Crystal; Space group; System; Functional; Remark; Total magnetic moment per atom [Bohr magnetons per atom]
Na₂NiPbO₄; P2/m; -; HSE; -; 0.25
CuTiF₆; I4/m; -; GGA-PBEsol; -; 0.12
FeCo₃Pt; P2₁/m; +1.5% biaxial strain in the (001) plane; GGA-PBEsol; -; 1.60
CuAs₂PtO₆; R3; -; r2SCAN-L; -; 0.10
rock-salt CoO; Fm3̄m; -; GGA-PBEsol; "not the ground state; doubtful"; 1.33
RuFeO3; R3c; -; GAM; doubtful: the cell isn't fully relaxed; 1.20
Cu₂SnO₄; C2/m; -; GGA-PBEsol; -; 0.29
Ti₂Ir₂Co₂ZnAl; P4̄m2; -; r²SCAN; -; 0.13